DFT results

DFT-PBEsol run on intermetallic Pd2Pb [P63/mmc, No. 194] (remark: doubtful: the average over energy may be far from the value at the Fermi level itself, and can even change the other way) finished: density of states within about 0.2 eV of the Fermi energy = 0.483 states/eV per atom
DFT (r2SCAN) run on ZrTi3Si2 [Fmm2] finished: E_form = -0.71 eV/atom
AM05 run on HfCr4In3 [P4/mmm] (remark: doubtful: it includes the strain energy of another functional's geometry) finished: E_form = 0.36 eV/atom
WC run on InRuO3 (indium ruthenium oxide) [Pnma, No. 62], on the lattice of YRuO3 finished: net magnetic moment μ = 0.17 μ_B/atom
hybrid DFT (HSE06) run on NaLa2TaO6 [P21/c], +1.5% shear strain between [010] and [001] finished: average nearest-neighbor distance = 2.097 angstrom, shortest O–neighbor distance in the first coordination shell = 1.976 angstrom, longest center-to-vertex distance in the O coordination polyhedron = 2.001 angstrom
LAK run on Ti2OF5 [Imm2, No. 44] finished: density of states within about 0.2 eV of the Fermi energy = 0.369 states/eV per atom, spin polarisation of the electronic states near the Fermi level = 99.60 %, maximum local spin moment = 0.491 μB
DD-RSH-CAM run on BaCdAsF [P4/nmm], -1.5% uniaxial strain along [001] finished: theoretical direct band gap = 1.840 eV
N12 run on ordered In0.8Ga0.2As0.2Sb0.8 [Imm2, No. 44] finished: average volume per atom = 32.2 Å³/atom
DFT (r2SCAN) run on Cu2HgGeSeTe3 [Cm, No. 8], +1.2% biaxial strain in the (001) plane finished: density of states within about 0.2 eV of the Fermi energy = 0.055 states/eV per atom, E_strain = 1.310 meV/atom, average in-plane stress (tensile positive) = 0.684 GPa
r²SCAN+rVV10 run on Pb2Sc2S3Po2 [P-3m1, No. 164] finished: E_form = -1.12 eV/atom
PET-OMat-S (machine-learned potential) run on ordered Ba0.5Sr0.5Bi2O6 [C2/m, No. 12], +1.6% biaxial strain in the (001) plane finished: E_strain = 2.233 meV/atom, average in-plane stress (tensile positive) = 1.274 GPa
DFT-PBEsol run on HfSiO4 (hafnium silicate) [Cmmm, No. 65], +2.4% biaxial strain in the (010) plane finished: effective mass of electrons = 0.46 m_e